Within HSE, NaV(SO₄)₂ in R3̄, #148 is found to have a theoretical band gap of 3.41 eV.
orthorhombic antiperovskite Ca₃SiO in Pnma, #62 was studied in r²SCAN, where its density of states effective mass for electrons equals 0.32 m₀, its CB effective density of states at 300 K equals 4.5e+18 cm⁻³, its spacing of the two lowest CBs equals 0.00 eV, its hole eff. mass equals 0.17 m₀, its DOS effective mass m*_DOS (holes) equals 0.35 m₀ and its valence band effective density of states Nv at 300 K equals 5.3e+18 cm⁻³.
Li₅AmO₆ in C2/m, #12 was studied in r2SCAN shifted to the HSE06 gap, where its refractive index n for 589 nm light polarised at 29° to the c axis equals 2.37, its nb(589 nm) equals 2.40 and its RI at 589 nm (vibration direction 11° from a) equals 2.54.
TaNb3Mo in Cm was studied in r²SCAN, where its NN Nb–Mo separation equals 2.76 Å, its NN Ta–Mo separation equals 2.77 Å and its smallest niobium–niobium separation d_min equals 2.79 Å.
FrVCl₃ in P6₃/mmc, #194 was studied in r2SCAN+U+rVV10, where its absolute local spin moment on V including SOC equals 2.44 μB.
CaYPtZn in Amm2, #38 was studied in r²SCAN, where its spectral position of the reflectivity minimum equals 480 nm and its reflectance at the dip equals 45 %.
Within r²SCAN, SrLaAu2 in Fm-3m is found to have a L* of 80, an a* of -1, a CIELAB yellow-blue coordinate b* of 38 and a CIELAB chroma C* of 38.
Within r2SCAN+U, RaSr₃Mn₄O₁₂ in P6̄m2, #187 is found to have a maximum spin moment within an atomic sphere of 2.55 μB, a splitting between spin-up and spin-down bands averaged over the top 1 eV of filled states of 0.009 eV, an average spin splitting in the lowest 1 eV of unoccupied states of 0.003 eV and a min E(other magnetic orders) − min E(altermagnetic orders) of 2.1 meV per magnetic atom.
Within r²SCAN, Na4ScSbO6 in C2 is found to have a band-gap shift per unit pressure of 59.0 meV/GPa, a theoretical dE_g/d ln V of -5.31 eV, a theoretical derivative of the smallest direct gap with respect to ln V of -5.06 eV and a B of 90.0 GPa.
Within r2SCAN shifted to the HSE06 gap, KZn(BH₄)Cl₂ in P2₁/m, #11 is found to have a nb(589 nm) of 1.60, a RI at 589 nm (vibration direction 8° from a) of 1.63 and a refractive index (589 nm, nearly ⊥ ab plane) of 1.64.
CaNiIr₂Ga₄ in R3̄m, #166 was studied in r²SCAN, where its real dielectric function ε1(633 nm) equals -5.2 and its imaginary part of the dielectric function at 633 nm equals 20.
CaLa₃Pd₁₂ in P4/mmm, #123 was studied in r²SCAN, where its 450 nm reflectance equals 47 %, its 550 nm reflectance equals 49 %, its 633 nm reflectance equals 47 % and its 650 nm reflectance equals 46 %.